Q: What does DFT-PBEsol give for Ge1 Mo1 Si1 (P-62m)?
A: The density of states within about 0.2 eV of the Fermi level is 0.639 states/eV per atom.

Q: What does AM05+U give for Mg3 Mn3 Se4 Te2 (P3m1) (remark: not the ground state)?
A: The largest spin moment on one atom is 4.583 μB.

Q: What does MACE-MPA-0 (machine-learned potential) give for As1 Ca1 Cd1 Sb1 Sr1 (Cmc2$_1$) (-1% axial strain in the [100] direction)?
A: The volume is 29.4 Å³/atom.

Q: What does DFT-r2SCAN give for Bi4 Cd2 Si1 Sn1 (I-4)?
A: The density of states within about 0.2 eV of the Fermi level is 0.042 states/eV per atom.